crystal & symmetry & case & theory & lowest plasmon energy ħω_p from DMFT (highest-conductivity or averaged polarization) [eV] \\
\hline
Nb2Li4O5 & Cmmm, no. 65 & double counting: following, bands: r2scan, kelvin: 600, wavelength: 633 & r2SCAN+DMFT at 600 K with no U on the anions, paramagnetic & 3.27 \\